compound & case & method & remark & passivation reaction energy (negative if exothermic) exchanging atoms with H2 molecules (Fermi level at mid-gap of monoclinic HfO2) [eV] \\
\hline
defect complex V_O + 2 H near the heterointerface of a monoclinic HfO₂(001) film on amorphous SiO₂ & 0.7 Å from interface 1 in m-HfO₂ & DFT-HSE06 & one site in one model; not checked against measurements & -0.38 \\